r²SCAN run on barium yttrium technetium oxide (Ba3Y2TcO9) (space group P-3m1) finished: principal EFG component V_zz at the Y site = -0.58 ×10²¹ V/m², asymmetry parameter of the electric field gradient at Y = 0.00, principal EFG component V_zz at the Tc site = -11.6 ×10²¹ V/m², asymmetry parameter of the electric field gradient at Tc = 0.00, unsigned quadrupole coupling constant (QCC) of Tc = 36.2 MHz, highest Tc NQR frequency = 6.03 MHz